Compound & Symmetry & Theory & Remark & Heat of formation [eV per atom] \\
\hline
VRu3 & Pm-3m & RPA@r2SCAN & - & -0.10 \\
Al2 P4 Sr3 & C2/c & r2SCAN+D3(BJ)-ATM & doubtful: it includes the strain energy of another functional's geometry & -1.20 \\
Ga4 Ge3 Se4 Sn1 & Cm & r2SCAN+D3(BJ) & doubtful: it includes the strain energy of another functional's geometry & -0.37 \\
N1 Sn1 Y2 & R-3m & r2SCAN+D3(BJ) & - & -1.37 \\
In3 Nb5 & Cmmm & HSE06 & - & -0.07 \\
YMo2Al4 & I4/mmm & mBEEF & - & -0.41 \\
Ca2 La4 Mn2 N1 O1 & I4/mmm & HSE06 & - & -0.81 \\
W3TiCN3 & P4mm & BEEF-vdW & doubtful: it includes the strain energy of another functional's geometry & -0.28 \\